Simulation summary

1. AsIn6P3Sb2 in P1: HSE12s calculated min. direct gap 0.515 eV
2. Hf3Pt2SSe9 in P3m1, [1-100] axis strained uniaxially by +0.5%: RS-DDH+SOC calculated min. direct gap 1.374 eV
3. GeS3Se3Zr2 in P3m1, +1.5% (10-10) biaxial strain, out-of-plane dimension fixed: HSE calculated min. direct gap 1.369 eV
4. AlLa2LuS6 in R3: DD-RSH-CAM calculated min. direct gap 3.648 eV
5. SiSe2 in P63mc: HSE calculated min. direct gap 1.562 eV
6. AuCdKS2 in P2/c: HSE calculated min. direct gap 3.418 eV
7. AgH6Rb2Rh in P-3m1, (0001)-plane biaxial strain: -4.5%: optB88-vdW calculated min. direct gap 2.626 eV
8. ClO6PtRb in P312, [0001] axis strained uniaxially by +0.5%: r2SCAN+rVV10 calculated min. direct gap 2.314 eV